DFT results

* PtNiSi2 (Pmn21, #31), +1.5% uniaxial strain along [010]: vdW-DF-cx density of states N(E) averaged over approximately EF ± 0.2 eV 0.288 states/eV per atom, E_strain 1.723 meV atom⁻¹, axial stress under uniaxial loading (tensile positive) 2.305 GPa
* Cu2InAlO4 (R-3m, #166), +3% uniaxial strain along [0001]: PBEsol calculated smallest valence-to-conduction band gap at the same k-point 1.139 eV
* LaYAl2O6 (I-42m, #121), -2% biaxial strain in the (001) plane: HSE06@PBE calculated smallest valence-to-conduction band gap at the same k-point 5.244 eV
* CdS (P63mc): r2SCAN lowest Γ-point phonon frequency excluding acoustic modes (imaginary reported as negative) 33.42 cm⁻¹
* Ga3B2NP4 (R3m, #160), +4.5% shear strain between [0001] and [11-20]: r2SCAN mean nearest-neighbor separation 1.995 Å, distance from gallium to the closest atom in its first coordination shell 2.075 Å, longest Ga–X distance (X = first-shell neighbor) 2.327 Å
* Zn2SeTe (P3m1): SevenNet-0 (machine-learned potential) VRH shear modulus G 14.30 GPa, Hill-averaged Young's modulus 38.87 GPa, single-crystal elastic constant C11 65.98 GPa, single-crystal elastic constant C12 38.67 GPa, single-crystal elastic constant C13 30.31 GPa, single-crystal elastic constant C33 83.29 GPa
* MgCdNF (P3m1, #156), -1.5% biaxial strain in the (0001) plane: PBEsol lowest Γ-point phonon frequency excluding acoustic modes (imaginary reported as negative) 58.62 cm⁻¹
* AlB3N3P (Imm2, #44): GFN1-xTB (tight binding) average electron effective mass 0.86 mₑ